Computed values

## CrPt2Cu (space group P4/mmm)
r2SCAN results
width of the hyperbolic region: 0.00 eV
mean imaginary part of the interband dielectric function from 800 to 2500 nm: 41

## Ba-Pd-Sn compound Ba$_2$PdSn$_6$ (space group P$\bar{3}$m1)
r2SCAN results
width of the hyperbolic region: 0.00 eV
mean imaginary part of the interband dielectric function from 800 to 2500 nm: 41

## Pt$_4$Y$_2$Ge$_3$Si (space group P$\bar{4}$m2)
r2SCAN results
width of the hyperbolic region: 0.00 eV
mean imaginary part of the interband dielectric function from 800 to 2500 nm: 26

## Ir-Cu-Zn compound IrCu$_6$Zn$_{10}$ (space group P$\bar{3}$1m)
r2SCAN results
width of the hyperbolic region: 0.00 eV
mean imaginary part of the interband dielectric function from 800 to 2500 nm: 57

## Sr-Ca-Rh-Ga compound SrCaRhGa (space group R3m)
r2SCAN+rVV10 results
width of the hyperbolic region: 0.00 eV
mean imaginary part of the interband dielectric function from 800 to 2500 nm: 22

## Ca-Y-Pt compound Ca$_4$YPt$_5$ (space group P4/mmm)
r2SCAN results
width of the hyperbolic region: 0.00 eV
mean imaginary part of the interband dielectric function from 800 to 2500 nm: 40

## Y-Rh-Ir compound Y$_6$Rh$_5$Ir (space group Cmmm)
r2SCAN results
width of the hyperbolic region: 0.00 eV
mean imaginary part of the interband dielectric function from 800 to 2500 nm: 36

## Sc6RhTe2 (space group P-62m)
r2SCAN results
width of the hyperbolic region: 0.00 eV
mean imaginary part of the interband dielectric function from 800 to 2500 nm: 33

## Mg-Ag-Al compound Mg$_2$Ag$_5$Al$_3$ (space group C2/m)
r2SCAN results
width of the hyperbolic region: 0.00 eV
mean imaginary part of the interband dielectric function from 800 to 2500 nm: 41

## Na$_2$Hf$_2$ZrS$_6$ (sodium hafnium zirconium sulfide) (space group C2/m)
r2SCAN results
width of the hyperbolic region: 1.07 eV
mean imaginary part of the interband dielectric function from 800 to 2500 nm: 0.14

## orthorhombic FeCaO$_3$
r2SCAN+U results
width of the hyperbolic region: 0.00 eV
mean imaginary part of the interband dielectric function from 800 to 2500 nm: 6.4

## Ta5Nb4Rh (space group P4/mmm)
r2SCAN results
width of the hyperbolic region: 0.00 eV
mean imaginary part of the interband dielectric function from 800 to 2500 nm: 49